DFT results

When PtSnS2Se2 (C2/m) is calculated with PET-OMat-S+D3(BJ) (machine-learned potential) (remark: doubtful: it relaxed to a cell whose proportions differ from the given one's by over 8%), the compression modulus is 49 GPa.
We ran PET-MAD-S 1.6 (machine-learned potential) on Ga2Al3NP4 (Imm2) and found that its compression modulus is 91 GPa.
When HfTiZr8In2 intermetallic (C2/m) is calculated with DFT (PBEsol), the compression modulus is 103 GPa.
When Y2PtAg (P4/mmm) is calculated with DFT (PBEsol), the compression modulus is 94 GPa.